First-principles data

[transition-state theory on r2SCAN+rVV10] one Ne atom on free-standing pristine monolayer 1H-WS2 (remark: not checked against measurements; rough, by a factor of ten or more; no tunnelling): log10 of the rate of crossing the barrier through the sheet in s⁻¹ (per opening, from the gas at 1 bar, 25 °C) = -145.3, log10 of the prefactor for crossing the barrier through the sheet in s⁻¹ (per opening, from the gas at 1 bar, 25 °C) = 5.3, log10 of the rate of crossing the barrier through the sheet in s⁻¹ (per opening, from the gas at 1 bar, 400 °C) = -61.1, log10 of the prefactor for crossing the barrier through the sheet in s⁻¹ (per opening, from the gas at 1 bar, 400 °C) = 5.6